Relaxed structures from a DFT study of interstitial O near the interface of SiO2 on the polar faces of 4H-SiC

They can include metastable forms and reference structures, such as a clean host or a free molecule. Learned potentials proposed many of the starting structures, and made any amorphous part.

A periodic cell (C182H16O127Si240, charge -1, net moment 1 μB), relaxed in HSE06:
565
Lattice="10.6704 11.089 0 -11.524 11.089 0 -0.8096 0.6209 25.9901" pbc="T T T"
C 4.057 4.634 0.513
C 3.63 15.723 0.514
C 3.165 7.624 0.638
C 2.739 18.714 0.639
C 0.968 5.3 0.735
C -4.944 6.863 0.714
C 6.153 6.863 0.714
C -2.825 9.032 0.714
C 8.27 9.032 0.711
C -3.56 12.137 0.746
C 7.536 12.136 0.744
C -6.589 12.723 0.661
C 4.506 12.723 0.661
C 0.541 16.389 0.735
C 1.886 2.381 0.774
C -1.084 3.052 0.804
C -1.914 6.068 0.815
C 0.181 8.29 0.817
C -5.793 9.817 0.792
C 5.303 9.818 0.792
C -8.78 10.562 0.772
C 2.316 10.561 0.774
C -0.674 11.203 0.781
C 10.423 11.204 0.78
C 1.459 13.47 0.775
C -1.51 14.141 0.805
C -4.493 14.979 0.791
C 6.604 14.979 0.79
C -2.34 17.157 0.815
C -0.246 19.379 0.816
Si 2.75 5.851 1.181
Si -7.897 13.986 1.243
Si 3.199 13.988 1.245
Si 2.323 16.942 1.181
Si -6.224 8.086 1.341
Si 4.873 8.086 1.341
Si -4.064 10.327 1.282
Si 7.032 10.327 1.281
Si -5.791 16.218 1.302
Si 5.306 16.219 1.302
Si 0.606 3.579 1.398
Si -2.361 4.32 1.4
Si -0.228 6.585 1.447
Si -3.246 7.322 1.357
Si 1.893 8.819 1.355
Si -1.118 9.5 1.388
Si -7.064 11.044 1.372
Si 4.033 11.044 1.373
Si -10.066 11.75 1.393
Si 1.031 11.751 1.394
Si -4.928 13.265 1.363
Si 6.168 13.265 1.362
Si 0.179 14.669 1.399
Si -2.788 15.409 1.401
Si -0.654 17.674 1.446
Si -3.672 18.411 1.356
Si 1.467 19.908 1.353
Si -1.545 20.59 1.386
Si -1.892 12.455 1.512
Si 9.205 12.454 1.51
C 2.749 5.843 3.132
C 2.322 16.931 3.132
C -3.223 7.319 3.239
C -6.221 8.073 3.223
C 4.875 8.072 3.224
C 1.904 8.805 3.241
C -4.064 10.313 3.199
C 7.032 10.313 3.198
C -7.063 11.036 3.249
C 4.034 11.036 3.25
C -4.931 13.24 3.247
C 6.166 13.24 3.246
C -7.904 13.987 3.17
C 3.192 13.987 3.17
C -5.798 16.2 3.202
C 5.299 16.2 3.202
C -3.65 18.408 3.239
C 1.477 19.894 3.24
C 0.618 3.609 3.273
C -2.363 4.358 3.271
C -0.222 6.572 3.298
C -1.099 9.521 3.268
C -10.056 11.757 3.27
C 1.041 11.757 3.271
C -1.923 12.477 3.344
C 9.174 12.477 3.342
C 0.192 14.697 3.274
C -2.79 15.446 3.271
C -0.649 17.66 3.297
C -1.526 20.61 3.266
Si 2.341 4.125 3.828
Si 4.446 6.341 3.828
Si -4.507 8.572 3.84
Si 6.59 8.572 3.839
Si -6.216 14.476 3.849
Si 4.881 14.477 3.849
Si 1.914 15.215 3.828
Si 4.019 17.431 3.828
Si 0.21 1.895 3.928
Si -0.653 4.844 3.898
Si -3.662 5.595 3.859
Si 1.496 7.072 3.857
Si -1.518 7.804 3.894
Si -7.492 9.307 3.871
Si 3.605 9.307 3.872
Si 0.617 10.026 3.887
Si -2.373 10.75 3.906
Si 8.724 10.75 3.905
Si -5.354 11.518 3.868
Si 5.743 11.518 3.868
Si -8.34 12.268 3.863
Si 2.757 12.268 3.864
Si -0.217 12.984 3.93
Si -3.227 13.722 3.897
Si 7.87 13.722 3.896
Si -1.08 15.933 3.898
Si -4.089 16.684 3.859
Si 1.069 18.161 3.856
Si -1.944 18.893 3.893
Si 0.19 21.115 3.886
C 2.343 4.125 5.737
C -3.657 5.596 5.747
C 4.452 6.343 5.73
C -4.509 8.566 5.737
C 6.588 8.565 5.737
C -6.213 14.469 5.747
C 4.884 14.47 5.746
C 1.916 15.214 5.737
C -4.084 16.684 5.748
C 4.025 17.433 5.729
C 1.066 18.162 5.749
C 0.2 1.897 5.799
C -0.655 4.849 5.773
C 1.493 7.073 5.75
C -1.514 7.807 5.773
C -7.491 9.304 5.762
C 3.606 9.304 5.763
C 0.62 10.029 5.779
C -2.375 10.754 5.784
C 8.722 10.754 5.782
C -5.355 11.506 5.757
C 5.741 11.505 5.757
C -8.341 12.262 5.762
C 2.756 12.262 5.763
C -0.227 12.986 5.801
C -3.229 13.721 5.775
C 7.868 13.721 5.773
C -1.082 15.938 5.774
C -1.941 18.896 5.772
C 0.193 21.118 5.777
Si 0.64 3.628 6.383
Si -2.371 4.361 6.374
Si 2.762 5.843 6.386
Si -0.216 6.578 6.373
Si -3.234 7.328 6.363
Si -6.214 8.067 6.372
Si 4.883 8.066 6.373
Si 1.907 8.797 6.393
Si -1.088 9.531 6.403
Si -4.084 10.277 6.399
Si 7.013 10.277 6.398
Si -7.061 11.026 6.393
Si 4.036 11.026 6.394
Si -10.043 11.757 6.406
Si 1.054 11.757 6.408
Si -1.946 12.484 6.39
Si 9.151 12.484 6.388
Si -4.94 13.226 6.381
Si 6.157 13.226 6.379
Si -7.912 13.981 6.39
Si 3.185 13.982 6.39
Si 0.213 14.718 6.384
Si -2.798 15.45 6.376
Si -5.796 16.2 6.363
Si 5.301 16.2 6.362
Si 2.335 16.933 6.385
Si -0.643 17.667 6.373
Si -3.661 18.416 6.364
Si 1.48 19.887 6.391
Si -1.515 20.62 6.401
C -2.366 4.358 8.248
C -0.211 6.582 8.246
C -3.235 7.334 8.235
C -2.793 15.446 8.25
C -5.799 16.201 8.243
C 5.298 16.201 8.241
C -0.639 17.671 8.245
C -3.663 18.422 8.236
C 0.645 3.629 8.258
C 2.759 5.842 8.28
C -6.211 8.065 8.263
C 4.886 8.064 8.265
C -9.19 8.797 8.277
C 1.907 8.797 8.28
C -1.086 9.536 8.283
C -4.084 10.281 8.287
C 7.013 10.28 8.286
C -7.063 11.022 8.286
C 4.034 11.021 8.287
C -10.045 11.76 8.291
C 1.053 11.76 8.294
C -1.947 12.48 8.258
C 9.149 12.48 8.256
C -4.944 13.215 8.26
C 6.153 13.215 8.258
C -7.911 13.974 8.286
C 3.186 13.975 8.285
C 0.219 14.718 8.259
C 2.332 16.931 8.278
C -1.513 20.624 8.28
Si -1.057 3.105 8.848
Si -1.934 6.116 8.824
Si -4.533 14.946 8.837
Si 6.564 14.947 8.834
Si -2.361 17.204 8.824
Si 1.053 5.346 8.913
Si -4.933 6.832 8.887
Si -7.908 7.566 8.916
Si 3.189 7.565 8.918
Si 0.198 8.301 8.903
Si -2.801 9.046 8.904
Si -5.79 9.785 8.924
Si 5.308 9.784 8.923
Si -8.765 10.523 8.917
Si 2.332 10.523 8.918
Si -11.761 11.266 8.908
Si -0.664 11.267 8.91
Si -3.65 12.007 8.918
Si 7.447 12.007 8.916
Si -6.642 12.74 8.944
Si 4.455 12.741 8.942
Si -9.614 13.49 8.926
Si 1.484 13.491 8.928
Si -1.483 14.195 8.851
Si -7.491 15.696 8.92
Si 3.606 15.698 8.919
Si 0.627 16.436 8.913
Si -5.36 17.92 8.889
Si -0.229 19.39 8.9
Si -3.228 20.135 8.903
C -1.044 3.092 10.705
C -1.934 6.12 10.669
C -1.469 14.182 10.708
C -4.541 14.935 10.684
C 6.557 14.935 10.679
C -2.362 17.209 10.668
C 1.052 5.341 10.818
C -4.93 6.829 10.777
C -7.903 7.567 10.815
C 3.193 7.566 10.82
C 0.194 8.294 10.79
C -2.802 9.045 10.794
C -5.789 9.786 10.822
C 5.308 9.782 10.824
C -8.769 10.524 10.799
C 2.328 10.523 10.803
C -11.766 11.273 10.793
C -0.668 11.274 10.798
C -3.645 12.012 10.824
C 7.45 12.011 10.821
C -9.616 13.498 10.827
C 1.482 13.499 10.829
C -7.486 15.696 10.823
C 3.611 15.698 10.82
C 0.627 16.431 10.818
C -5.359 17.918 10.781
C -0.233 19.383 10.784
C -3.23 20.133 10.792
C -6.645 12.738 10.868
C 4.452 12.739 10.867
Si -2.365 4.353 11.088
Si -2.792 15.443 11.09
Si -5.325 5.092 11.384
Si -0.258 6.56 11.397
Si -3.216 7.298 11.385
Si -9.2 8.798 11.417
Si 1.897 8.798 11.419
Si -1.085 9.542 11.395
Si -4.079 10.28 11.44
Si 7.019 10.279 11.438
Si -10.052 11.763 11.407
Si 1.045 11.765 11.408
Si 6.178 13.253 11.45
Si -5.753 16.18 11.388
Si -0.684 17.65 11.396
Si -3.642 18.387 11.385
Si -1.51 20.63 11.392
Si -1.511 1.424 11.451
Si 0.603 3.619 11.458
Si 2.764 5.842 11.455
Si -6.195 8.06 11.461
Si 4.901 8.058 11.464
Si -7.079 10.997 11.489
Si 4.022 10.998 11.481
Si -1.937 12.515 11.455
Si -4.92 13.251 11.453
Si -7.925 13.988 11.505
Si 3.174 13.992 11.504
Si 0.178 14.712 11.461
Si 2.339 16.935 11.458
C -2.358 4.336 12.809
C -2.785 15.425 12.812
C -5.278 5.078 13.254
C -0.286 6.529 13.295
C -3.196 7.266 13.276
C -9.221 8.794 13.278
C 1.878 8.794 13.292
C -1.081 9.556 13.26
C -4.078 10.28 13.323
C 7.018 10.279 13.322
C -10.051 11.765 13.255
C 1.049 11.767 13.262
C -5.707 16.167 13.264
C -0.713 17.618 13.289
C -3.624 18.355 13.275
C -1.508 20.644 13.255
C -1.518 1.45 13.417
C 0.561 3.622 13.405
C 2.784 5.856 13.357
C -6.172 8.055 13.385
C 4.918 8.052 13.403
C -7.084 10.977 13.407
C 4.019 10.979 13.401
C -1.941 12.541 13.427
C -4.904 13.263 13.38
C 6.193 13.266 13.377
C 0.139 14.717 13.41
C 2.361 16.952 13.356
C -7.945 14.008 13.463
C 3.155 14.012 13.461
Si -0.905 4.788 13.84
Si -3.462 5.433 13.784
Si -1.504 7.812 13.843
Si -1.33 15.883 13.841
Si -3.886 16.523 13.787
Si -1.927 18.901 13.837
Si -2.742 2.878 13.867
Si -6.535 6.304 13.919
Si 4.556 6.293 13.922
Si 1.42 7.069 13.893
Si -10.475 10.042 13.876
Si 0.616 10.046 13.88
Si -2.371 10.773 13.927
Si 8.73 10.772 13.921
Si -3.17 13.969 13.871
Si 0.995 18.165 13.902
Si 0.221 1.864 13.991
Si 2.242 4.193 14.041
Si -4.436 8.524 13.953
Si 6.665 8.525 13.954
Si -7.545 9.198 14.047
Si 3.556 9.213 14.034
Si -5.362 11.513 13.97
Si 5.742 11.52 13.964
Si -8.374 12.23 13.976
Si 2.734 12.238 13.959
Si -0.202 12.964 13.991
Si -6.177 14.499 13.957
Si 4.922 14.507 13.961
Si 1.821 15.296 14.054
C -2.38 4.403 15.124
C -2.806 15.496 15.127
H 1.262 7.142 15.341
H 0.815 18.234 15.344
O -6.244 6.165 15.527
O 4.797 6.153 15.549
O -1.56 7.943 15.471
O -10.424 10.203 15.511
O 0.67 10.213 15.523
O 8.732 10.509 15.548
O -1.99 19.028 15.464
O 0.399 1.641 15.638
O -4.104 8.561 15.579
O 6.991 8.56 15.581
O -7.762 8.851 15.615
O -2.359 10.509 15.554
O -5.456 11.523 15.582
O 5.631 11.538 15.579
O -8.609 12.134 15.597
O 2.524 12.112 15.587
O -0.001 12.744 15.649
O -6.005 14.716 15.583
O 5.088 14.72 15.586
O 1.978 4.493 15.653
O 3.329 8.933 15.651
O 1.572 15.59 15.66
Si -2.615 9.001 16.123
Si -3.035 20.089 16.117
H -2.399 4.442 16.209
Si -10.023 11.617 16.241
Si 1.1 11.632 16.214
H -2.823 15.536 16.212
Si -6.345 15.989 16.519
Si 4.769 16.016 16.514
O 2.065 17.896 17.004
H -0.715 1.747 17.091
Si 2.393 5.132 17.092
O 2.451 6.748 17.09
Si 3.084 8.244 17.116
Si 5.777 11.85 17.145
H -1.121 12.872 17.102
Si 1.994 16.313 17.077
Si -8.054 8.406 17.21
Si -5.326 11.808 17.156
O -4.061 12.805 17.331
O 6.995 12.887 17.328
O -7.657 15.645 17.392
O 3.458 15.684 17.388
O -4.81 5.268 17.648
O -2.348 8.946 17.688
O 4.438 12.55 17.742
O -6.617 12.617 17.714
O -5.272 16.341 17.666
O -2.78 20.033 17.68
O 4.54 8.195 17.8
O -8.037 10.083 17.802
O -10.057 11.486 17.829
O 1.22 11.488 17.813
O -1.116 1.554 17.946
O -6.583 8.048 17.862
O -5.094 10.372 17.871
O 6.059 10.419 17.859
O -1.496 12.655 17.964
O 2.084 9.096 18.063
O 1.232 19.81 18.221
O 1.503 4.59 18.327
O 1.101 15.749 18.316
Si -2.924 13.235 18.388
Si 8.157 13.261 18.386
O -2.394 3.793 18.512
O -2.843 14.861 18.511
Si 5.581 9.084 18.646
O -2.153 6.489 18.717
Si -5.586 9.026 18.656
O -2.607 17.568 18.709
Si -2.729 7.994 18.934
Si -9.535 10.282 18.883
Si 1.473 10.318 18.933
Si -3.121 19.091 18.942
O -4.328 8.069 19.04
Si -6.989 13.287 19.138
Si 4.107 13.326 19.131
O -4.735 19.193 19.067
Si -5.229 5.047 19.238
O -8.553 13.676 19.266
O 2.551 13.727 19.257
Si -5.675 16.111 19.261
O 5.052 14.579 19.405
Si -2.417 5.084 19.489
O -6.088 14.571 19.463
Si -2.858 16.161 19.482
Si 1.874 3.695 19.642
Si 1.461 14.853 19.622
H -6.281 5.937 19.71
O 0.065 10.016 19.651
H -6.715 17.031 19.714
O -0.318 21.216 19.701
O -3.343 12.545 19.791
O 7.725 12.568 19.784
O 4.854 9.578 19.987
O -3.891 5.236 20.135
O -6.208 9.509 20.056
O -4.329 16.311 20.138
O 0.51 3.015 20.18
O 2.498 10.662 20.159
O -6.581 12.201 20.243
O 0.103 14.146 20.157
O -2.425 19.697 20.244
O -2.058 8.602 20.26
O -8.619 10.589 20.256
O 4.503 12.274 20.285
O -1.768 15.944 20.646
O -1.328 4.857 20.654
Si -7.062 10.72 20.673
Si 4.046 10.784 20.665
Si -1.009 9.687 20.811
Si -1.39 20.818 20.796
O 2.43 4.64 20.872
O 2.016 15.769 20.872
Si -0.527 3.599 21.286
O -1.839 10.977 21.323
O 9.216 10.97 21.322
Si -2.837 12.256 21.287
Si 8.24 12.253 21.275
Si -0.938 14.703 21.273
O -1.564 2.462 21.738
O -1.954 13.547 21.731
O 1.061 6.689 21.762
O 0.629 17.803 21.768
O -0.235 9.005 22.064
O -0.681 20.121 22.092
Si 1.653 5.232 22.169
O -6.574 10.7 22.231
O 4.508 10.697 22.218
O -4.157 12.041 22.223
O 6.912 12.042 22.209
Si 1.23 16.352 22.166
O 0.407 4.214 22.485
O -0.011 15.321 22.473
Si 0.202 7.629 22.758
Si -0.236 18.743 22.759
Si -5.467 11.535 23.062
Si 5.621 11.535 23.062
O -1.117 6.789 23.224
O -1.546 17.882 23.225
O 2.532 5.485 23.508
O 2.107 16.59 23.51
O -6.283 12.667 23.855
O 4.797 12.657 23.855
O 1.151 7.917 24.045
O -2.268 4.465 24.133
O -2.691 15.553 24.132
O 0.713 19.011 24.056
O -7.4 14.79 24.249
O 3.689 14.791 24.245
O -1.337 2.037 24.343
O -6.022 5.995 24.33
O -7.167 8.183 24.29
O 3.933 8.19 24.289
O -4.424 8.25 24.308
O -4.926 10.661 24.302
O 6.162 10.65 24.291
O -1.765 13.123 24.342
O -6.454 17.087 24.327
O -4.849 19.336 24.307
O -8.714 10.118 24.358
O 2.377 10.118 24.354
O -2.383 10.376 24.364
O -11.096 11.256 24.357
O -0.001 11.251 24.357
O -8.889 12.673 24.387
O 2.199 12.674 24.389
O -2.815 21.473 24.364
Si -1.502 5.878 24.492
Si -1.927 16.969 24.489
Si -7.849 16.263 24.614
Si 3.248 16.267 24.613
Si -5.784 7.518 24.837
Si 5.314 7.518 24.837
Si -8.664 8.563 24.776
Si 2.437 8.564 24.777
Si -3.785 9.679 24.849
Si 7.311 9.679 24.845
Si -7.436 13.292 24.764
Si 3.652 13.295 24.766
Si -9.596 11.325 24.919
Si 1.498 11.325 24.923
Si -1.466 11.631 24.909
Si 9.633 11.633 24.906
Si -2.3 3.124 25.071
Si -2.724 14.214 25.071
O -0.097 5.665 25.315
O -0.525 16.75 25.316
O -2.536 6.769 25.375
O -4.072 13.235 25.363
O 7.022 13.234 25.36
O -2.964 17.855 25.375
H 0.994 3.01 25.67
H -0.648 8.866 25.713
H -6.632 10.45 25.69
H 4.465 10.45 25.69
H 0.566 14.1 25.671
H -5.273 15.586 25.687
H 5.824 15.587 25.686
H -1.073 19.954 25.712
